DFT results

Q: What does LDA on r2SCAN+rVV10 geometries give for a free-standing Hf0.5Zr0.5O2 slab (parent phase: polar orthorhombic Pca21, orientation: (100), cation layers: 8) (2 H2O adsorbed for every 26 Å² of each face, alternately stacked Hf and Zr planes, polar direction parallel to c) (remark: not checked against measurements; sensitive to the arrangement of H)?
A: The vacuum level step across the film (positive-polarization side minus negative-polarization side) is -0.40 eV.

Q: What does r2SCAN on r2SCAN+rVV10 geometries give for a free-standing HfO2 slab (parent phase: polar orthorhombic Pca21, orientation: (101), cation layers: 8) (c as the polar axis, biaxial strain of -1.5%, OH⁻/H⁺ adsorbed on the positive/negative polar surfaces, 1 each per 35 Å²) (remark: not checked against measurements; sensitive to the arrangement of H)?
A: The vacuum level step across the film (positive-polarization side minus negative-polarization side) is 0.12 eV.

Q: What does r2SCAN+rVV10 give for a free-standing ZrO2 slab (parent phase: polar orthorhombic Pca21, orientation: (111), cation layers: 5) (c as the polar axis, H⁺ adsorbed on the negative surface and O exchanged for N on the positive surface, 1 of each per cell of area 46 Å²) (remark: not checked against measurements; sensitive to the arrangement of H)?
A: The vacuum level step across the film (positive-polarization side minus negative-polarization side) is 0.41 eV and the ΔIP vs. bare film (bulk VBM reference, mean of both surfaces) is -0.80 eV.